First-principles data

At the r²SCAN shifted to the HSE06 gap level, the strontium tantalum nitride Sr₂TaN₃ (C2/c, monoclinic) shows a lowest photon energy with direct absorption coefficient α_dir ≥ 1 μm⁻¹ of 3.58 eV, a computed absorption onset relative to the band gap of 0.06 eV, a lowest photon energy with direct absorption coefficient α_dir ≥ 10 μm⁻¹ of 3.76 eV, a direct absorption coefficient at 589 nm of 0.00 per μm and a limiting efficiency of a 0.5-micrometre-thick solar cell based on the direct absorption spectrum of 0.9 %.
According to r²SCAN shifted to the HSE06 gap, γ-triphosphorus pentanitride has a lowest photon energy with direct absorption coefficient α_dir ≥ 1 μm⁻¹ of 4.88 eV, a computed absorption onset relative to the band gap of 0.75 eV, a lowest photon energy with direct absorption coefficient α_dir ≥ 10 μm⁻¹ of 5.79 eV, a direct absorption coefficient at 589 nm of 0.00 per μm and a limiting efficiency of a 0.5-micrometre-thick solar cell based on the direct absorption spectrum of 0.0 %.
According to r²SCAN shifted to the HSE06 gap, the strontium cerium hafnium oxide Sr₂CeHfO₆ (P2₁/c, monoclinic) has a lowest photon energy with direct absorption coefficient α_dir ≥ 1 μm⁻¹ of 4.60 eV, a computed absorption onset relative to the band gap of 0.28 eV, a lowest photon energy with direct absorption coefficient α_dir ≥ 10 μm⁻¹ of 4.67 eV, a direct absorption coefficient at 589 nm of 0.00 per μm and a limiting efficiency of a 0.5-micrometre-thick solar cell based on the direct absorption spectrum of 0.0 %.
According to r²SCAN shifted to the HSE06 gap + SOC, the lead yttrium indium bromide PbYInBr₆ (P3̄1c, trigonal) has a lowest photon energy with direct absorption coefficient α_dir ≥ 1 μm⁻¹ of 3.07 eV, a computed absorption onset relative to the band gap of 0.01 eV, a lowest photon energy with direct absorption coefficient α_dir ≥ 10 μm⁻¹ of 3.34 eV, a direct absorption coefficient at 589 nm of 0.00 per μm and a limiting efficiency of a 0.5-micrometre-thick solar cell based on the direct absorption spectrum of 3.6 %.
According to r²SCAN+rVV10 shifted to the HSE06 gap, Ag₂TeCl₆ (R3̄, rhombohedral) has a lowest photon energy with direct absorption coefficient α_dir ≥ 1 μm⁻¹ of 3.56 eV, a computed absorption onset relative to the band gap of 0.11 eV, a lowest photon energy with direct absorption coefficient α_dir ≥ 10 μm⁻¹ of 3.60 eV, a direct absorption coefficient at 589 nm of 0.00 per μm and a limiting efficiency of a 0.5-micrometre-thick solar cell based on the direct absorption spectrum of 1.0 %.
According to r²SCAN shifted to the HSE06 gap, the indium gallium sulfide InGaS₃ (P6₁, hexagonal) has a lowest photon energy with direct absorption coefficient α_dir ≥ 1 μm⁻¹ of 3.30 eV, a computed absorption onset relative to the band gap of 0.14 eV, a lowest photon energy with direct absorption coefficient α_dir ≥ 10 μm⁻¹ of 3.85 eV, a direct absorption coefficient at 589 nm of 0.00 per μm and a limiting efficiency of a 0.5-micrometre-thick solar cell based on the direct absorption spectrum of 2.3 %.
According to r²SCAN+rVV10 shifted to the HSE06 gap, rhombohedral bismuth iodide (R3̄, rhombohedral) has a lowest photon energy with direct absorption coefficient α_dir ≥ 1 μm⁻¹ of 3.11 eV, a computed absorption onset relative to the band gap of 0.03 eV, a lowest photon energy with direct absorption coefficient α_dir ≥ 10 μm⁻¹ of 3.20 eV, a direct absorption coefficient at 589 nm of 0.00 per μm and a limiting efficiency of a 0.5-micrometre-thick solar cell based on the direct absorption spectrum of 3.4 %.
At the r²SCAN shifted to the HSE06 gap + SOC level, the rubidium lead bromide Rb₆PbBr₈ (R3̄, rhombohedral) shows a lowest photon energy with direct absorption coefficient α_dir ≥ 1 μm⁻¹ of 4.11 eV, a computed absorption onset relative to the band gap of 0.04 eV, a lowest photon energy with direct absorption coefficient α_dir ≥ 10 μm⁻¹ of 4.11 eV, a direct absorption coefficient at 589 nm of 0.00 per μm and a limiting efficiency of a 0.5-micrometre-thick solar cell based on the direct absorption spectrum of 0.0 %.
At the r²SCAN+U+rVV10 shifted to the HSE06 gap level, MnGe₃Br₈ (R3̄m, rhombohedral) shows a lowest photon energy with direct absorption coefficient α_dir ≥ 1 μm⁻¹ of 3.43 eV, a computed absorption onset relative to the band gap of 0.20 eV, a lowest photon energy with direct absorption coefficient α_dir ≥ 10 μm⁻¹ of 3.79 eV, a direct absorption coefficient at 589 nm of 0.00 per μm and a limiting efficiency of a 0.5-micrometre-thick solar cell based on the direct absorption spectrum of 1.5 %.
According to r²SCAN+U shifted to the HSE06 gap, Ra2Fe(HP2O7)(P2O7) (P1) has a lowest photon energy with direct absorption coefficient α_dir ≥ 1 μm⁻¹ of 4.09 eV, a computed absorption onset relative to the band gap of 0.02 eV, a lowest photon energy with direct absorption coefficient α_dir ≥ 10 μm⁻¹ of 4.25 eV, a direct absorption coefficient at 589 nm of 0.00 per μm and a limiting efficiency of a 0.5-micrometre-thick solar cell based on the direct absorption spectrum of 0.0 %.
According to r²SCAN shifted to the HSE06 gap, BaLaCuO₂(BO₃) (P4bm, tetragonal) has a lowest photon energy with direct absorption coefficient α_dir ≥ 1 μm⁻¹ of 3.56 eV, a computed absorption onset relative to the band gap of 0.78 eV, a lowest photon energy with direct absorption coefficient α_dir ≥ 10 μm⁻¹ of 3.60 eV, a direct absorption coefficient at 589 nm of 0.00 per μm and a limiting efficiency of a 0.5-micrometre-thick solar cell based on the direct absorption spectrum of 0.8 %.
According to r²SCAN shifted to the HSE06 gap, the rubidium sodium magnesium oxide RbNaMgO₂ (C2/c, monoclinic) has a lowest photon energy with direct absorption coefficient α_dir ≥ 1 μm⁻¹ of 4.39 eV, a computed absorption onset relative to the band gap of 0.13 eV, a lowest photon energy with direct absorption coefficient α_dir ≥ 10 μm⁻¹ of 5.32 eV, a direct absorption coefficient at 589 nm of 0.00 per μm and a limiting efficiency of a 0.5-micrometre-thick solar cell based on the direct absorption spectrum of 0.0 %.
At the r²SCAN+rVV10 shifted to the HSE06 gap level, CsTl2BrF2 (P21/m) shows a lowest photon energy with direct absorption coefficient α_dir ≥ 1 μm⁻¹ of 4.26 eV, a computed absorption onset relative to the band gap of 0.21 eV, a lowest photon energy with direct absorption coefficient α_dir ≥ 10 μm⁻¹ of 4.45 eV, a direct absorption coefficient at 589 nm of 0.00 per μm and a limiting efficiency of a 0.5-micrometre-thick solar cell based on the direct absorption spectrum of 0.0 %.
According to r²SCAN+rVV10 shifted to the HSE06 gap, LiNbCl6 (R-3) has a lowest photon energy with direct absorption coefficient α_dir ≥ 1 μm⁻¹ of 3.25 eV, a computed absorption onset relative to the band gap of 0.12 eV, a lowest photon energy with direct absorption coefficient α_dir ≥ 10 μm⁻¹ of 3.34 eV, a direct absorption coefficient at 589 nm of 0.00 per μm and a limiting efficiency of a 0.5-micrometre-thick solar cell based on the direct absorption spectrum of 2.4 %.
At the r²SCAN+rVV10 shifted to the HSE06 gap level, Tl₂UCl₄F₂ (C2/m, monoclinic) shows a lowest photon energy with direct absorption coefficient α_dir ≥ 1 μm⁻¹ of 5.11 eV, a computed absorption onset relative to the band gap of 1.49 eV, a lowest photon energy with direct absorption coefficient α_dir ≥ 10 μm⁻¹ of 6.15 eV, a direct absorption coefficient at 589 nm of 0.00 per μm and a limiting efficiency of a 0.5-micrometre-thick solar cell based on the direct absorption spectrum of 0.1 %.
At the r²SCAN shifted to the HSE06 gap level, TbScGe₂O₇ (C2, monoclinic) (remark: 4f levels left out) shows a lowest photon energy with direct absorption coefficient α_dir ≥ 1 μm⁻¹ of 5.94 eV, a computed absorption onset relative to the band gap of 0.07 eV, a lowest photon energy with direct absorption coefficient α_dir ≥ 10 μm⁻¹ of 6.76 eV, a direct absorption coefficient at 589 nm of 0.00 per μm and a limiting efficiency of a 0.5-micrometre-thick solar cell based on the direct absorption spectrum of 0.0 %.
According to r²SCAN+U shifted to the HSE06 gap, the hafnium vanadium oxide HfV₂O₆ (C2/m, monoclinic) has a lowest photon energy with direct absorption coefficient α_dir ≥ 1 μm⁻¹ of 3.00 eV, a computed absorption onset relative to the band gap of 0.04 eV, a lowest photon energy with direct absorption coefficient α_dir ≥ 10 μm⁻¹ of 3.53 eV, a direct absorption coefficient at 589 nm of 0.00 per μm and a limiting efficiency of a 0.5-micrometre-thick solar cell based on the direct absorption spectrum of 4.3 %.
At the r²SCAN+U+rVV10 shifted to the HSE06 gap level, the bismuth chromium chloride BiCrCl₆ (C2, monoclinic) shows a lowest photon energy with direct absorption coefficient α_dir ≥ 1 μm⁻¹ of 4.06 eV, a computed absorption onset relative to the band gap of 0.60 eV, a lowest photon energy with direct absorption coefficient α_dir ≥ 10 μm⁻¹ of 4.29 eV, a direct absorption coefficient at 589 nm of 0.00 per μm and a limiting efficiency of a 0.5-micrometre-thick solar cell based on the direct absorption spectrum of 0.4 %.
According to r²SCAN shifted to the HSE06 gap, the lead uranium oxide Pb₃UO₆ (Pnma, orthorhombic) has a lowest photon energy with direct absorption coefficient α_dir ≥ 1 μm⁻¹ of 3.27 eV, a computed absorption onset relative to the band gap of 0.43 eV, a lowest photon energy with direct absorption coefficient α_dir ≥ 10 μm⁻¹ of 3.99 eV, a direct absorption coefficient at 589 nm of 0.00 per μm and a limiting efficiency of a 0.5-micrometre-thick solar cell based on the direct absorption spectrum of 2.7 %.
According to r²SCAN+U shifted to the HSE06 gap, pyroxene SrCoGe₂O₆ has a lowest photon energy with direct absorption coefficient α_dir ≥ 1 μm⁻¹ of 4.43 eV, a computed absorption onset relative to the band gap of 0.88 eV, a lowest photon energy with direct absorption coefficient α_dir ≥ 10 μm⁻¹ of 5.32 eV, a direct absorption coefficient at 589 nm of 0.00 per μm and a limiting efficiency of a 0.5-micrometre-thick solar cell based on the direct absorption spectrum of 0.1 %.
According to r²SCAN+rVV10 shifted to the HSE06 gap, BiBrCl₄ (C2/c, monoclinic) has a lowest photon energy with direct absorption coefficient α_dir ≥ 1 μm⁻¹ of 3.77 eV, a computed absorption onset relative to the band gap of 0.23 eV, a lowest photon energy with direct absorption coefficient α_dir ≥ 10 μm⁻¹ of 4.25 eV, a direct absorption coefficient at 589 nm of 0.00 per μm and a limiting efficiency of a 0.5-micrometre-thick solar cell based on the direct absorption spectrum of 0.4 %.
According to r²SCAN+rVV10 shifted to the HSE06 gap, the sodium lanthanum cerium selenide Na₃LaCe₂Se₆ (C2/m, monoclinic) has a lowest photon energy with direct absorption coefficient α_dir ≥ 1 μm⁻¹ of 3.12 eV, a computed absorption onset relative to the band gap of 0.25 eV, a lowest photon energy with direct absorption coefficient α_dir ≥ 10 μm⁻¹ of 4.98 eV, a direct absorption coefficient at 589 nm of 0.00 per μm and a limiting efficiency of a 0.5-micrometre-thick solar cell based on the direct absorption spectrum of 2.1 %.
According to r²SCAN+rVV10 shifted to the HSE06 gap, the sodium silver plutonium bromide NaAg₂PuBr₆ (R3̄, rhombohedral) has a lowest photon energy with direct absorption coefficient α_dir ≥ 1 μm⁻¹ of 4.01 eV, a computed absorption onset relative to the band gap of 0.73 eV, a lowest photon energy with direct absorption coefficient α_dir ≥ 10 μm⁻¹ of 5.66 eV, a direct absorption coefficient at 589 nm of 0.00 per μm and a limiting efficiency of a 0.5-micrometre-thick solar cell based on the direct absorption spectrum of 0.5 %.
At the r²SCAN+rVV10 shifted to the HSE06 gap level, C₆H₅N₃ (P2₁/m, monoclinic) shows a lowest photon energy with direct absorption coefficient α_dir ≥ 1 μm⁻¹ of 4.13 eV, a computed absorption onset relative to the band gap of 0.22 eV, a lowest photon energy with direct absorption coefficient α_dir ≥ 10 μm⁻¹ of 4.21 eV, a direct absorption coefficient at 589 nm of 0.00 per μm and a limiting efficiency of a 0.5-micrometre-thick solar cell based on the direct absorption spectrum of 0.0 %.